compound & symmetry & case & theory & remark & result \\
\hline
NaSrInF₆ & #149 & at 7.5 GPa & r²SCAN & - & unit cell dimension a 5.577 Å; lattice parameter c 4.721 Å; theoretical density 4.433 g/cm3; nearest-neighbor distance averaged over all atoms 2.101 Å; minimum first-shell coordination distance d_min of Sr 2.352 Å; longest Sr–X distance (X = first-shell neighbor) 2.352 Å \\
CsGeF₃ & #161 & - & r²SCAN & - & lowest zone-center optical phonon frequency (negative if imaginary) 49.42 1/cm; relative permittivity εr (electronic contribution, averaged over directions) 2.367; n∞ (orientational average) 1.539; refractive index difference ne − no 0.004 \\
Mg₂CoAg & #123 & - & r²SCAN & doubtful: a missing or small moment may come from starting with too little spin, or none & average DOS within approximately ±0.2 eV of the Fermi level 0.441 states/eV per atom; ⟨vF⟩ 4.960 10⁵ m/s; Voigt–Reuss–Hill shear modulus 45.69 GPa; aggregate Young's modulus Y (VRH) 116.5 GPa; elastic stiffness coefficient c11 135.7 GPa; elastic stiffness coefficient c12 62.63 GPa \\
HfPd₆Cd & #123 & - & AM05 & - & computed energy band gap 0.00 eV \\
MgThBr₆ & #12 & - & HSE06+D3(BJ) & - & computed energy band gap 4.56 eV \\
Cs₅F₄I & #12 & - & PBEsol & - & Debye temperature from elastic constants 128.8 K \\
ScHfRh₂ & #225 & - & PBEsol & - & unit cell dimension a 6.422 Å; theoretical density 10.76 g/cm3; nearest-neighbor distance averaged over all atoms 2.781 Å; average distance from Hf to its 8 nearest neighbors 2.781 Å \\
ordered Ba₀.₅Ca₀.₅PdO₃ & #38 & - & PBEsol & - & B0 144 GPa \\
MgSbS₂Cl & #12 & - & RS-DDH & - & computed energy band gap 2.99 eV \\
ordered Na₁.₅Li₀.₅Se & #115 & - & SevenNet-l3i5+D3(BJ) (machine-learned potential) & - & B0 28 GPa \\
Ru₂C & #58 & on the lattice of Co2C & r²SCAN & - & average DOS within approximately ±0.2 eV of the Fermi level 0.787 states/eV per atom \\
InBi & #129 & +2.4% biaxial strain in the (001) plane & r²SCAN & doubtful: it relaxed to a cell whose proportions differ from the given one's by over 8% & lowest zone-center optical phonon frequency (negative if imaginary) 38.43 1/cm \\
LiZrRuSb & F-43m & - & PBEsol+DMFT & - & largest screened d-shell local moment in the paramagnetic phase 0.000 Bohr magnetons; maximum instantaneous local moment of a d shell 1.438 Bohr magnetons \\
In3AlPAs3 & R3m & -3% uniaxial strain along [1-100] & MACE-MPA-0 (machine-learned potential) & - & atomic volume 26.9 Å³/atom \\
Na₂AlI₃ & #71 & - & r²SCAN & - & lowest zone-center optical phonon frequency (negative if imaginary) 19.36 1/cm; relative permittivity εr (electronic contribution, averaged over directions) 4.914; n∞ (orientational average) 2.217 \\
GaVO₄ & #13 & on the lattice of InVO4 & PBEsol & - & nearest-neighbor distance averaged over all atoms 1.841 Å; avg. NN distance at the Ga site (6 neighbors) 2.128 Å \\
cubic CaZrF₆ & #225 & +1.6% biaxial strain in the (001) plane & r²SCAN & - & strain energy per atom 4.910 meV per atom; half-trace of the in-plane stress tensor (compression negative) 2.399 GPa \\
ordered BaSr₃.₅Ca₀.₅Mg & #107 & - & PBEsol & - & atomic volume 46.7 Å³/atom \\
NaGaP₂Se₃S₃ & #1 & - & r²SCAN+D3(BJ) & - & lowest zone-center optical phonon frequency (negative if imaginary) 59.07 1/cm \\
CsAuZnTe2 & Cmme & - & LDA & - & computed lowest direct bandgap 1.439 eV \\
LaAgTe & P4/nmm & - & HSE06 & without LO-TO splitting & highest Γ-point phonon frequency 141 1/cm \\
ordered Sn₀.₁₂₅Si₀.₈₇₅ & #160 & - & PBEsol & - & atomic volume 21.6 Å³/atom \\
BaLaNO & #160 & +1% biaxial strain in the (10-10) plane & PBEsol & - & atomic volume 19.5 Å³/atom \\
Mg2AgGaTe4 & I-42m & +3% uniaxial strain along [001] & AM05 & - & lowest zone-center optical phonon frequency (negative if imaginary) 37.40 1/cm \\